First-principles data

formula & space group & method & result \\
\hline
CsRb$_{2}$KBr$_{4}$ & P2/m & r2SCAN+rVV10 & average QTAIM charge of Cs 0.82 e; average QTAIM charge of Rb 0.84 e; average QTAIM charge of K 0.85 e; average QTAIM charge of Br -0.84 e \\
CdCs$_{4}$Ge$_{2}$O$_{7}$ & P$\bar{1}$, #2 & DFT (r2SCAN) & average QTAIM charge of Cs 0.86 e; average QTAIM charge of Cd 1.17 e; average QTAIM charge of Ge 2.38 e; average QTAIM charge of O -1.34 e \\
Zn$_{4}$AuAgLa$_{2}$ & Amm2, #38 & DFT (r2SCAN) & average QTAIM charge of La 1.44 e; average QTAIM charge of Ag -0.79 e; average QTAIM charge of Au -1.23 e; average QTAIM charge of Zn -0.22 e \\
C$_{12}$H$_{12}$O$_{2}$S & P1, #1 & r2SCAN+rVV10 & average QTAIM charge of C 0.13 e; average QTAIM charge of H 0.07 e; average QTAIM charge of O -1.17 e; average QTAIM charge of S -0.03 e \\
Hf3C2S & P63/mmc & DFT (r2SCAN) & average QTAIM charge of Hf 1.93 e; average QTAIM charge of C -2.19 e; average QTAIM charge of S -1.40 e \\
Pd$_{7}$Mg$_{2}$Sb$_{2}$ & Imm2, #44 & DFT (r2SCAN) & average QTAIM charge of Mg 1.59 e; average QTAIM charge of Pd -0.57 e; average QTAIM charge of Sb 0.41 e \\
NiP$_{2}$S$_{6}$ & C2, #5 & r2SCAN+rVV10 & average QTAIM charge of Ni 0.77 e; average QTAIM charge of P 1.25 e; average QTAIM charge of S -0.55 e \\
Fe2OsBr8 & C2/m & r2SCAN+U+rVV10 & average QTAIM charge of Fe 1.18 e; average QTAIM charge of Os 1.10 e; average QTAIM charge of Br -0.43 e \\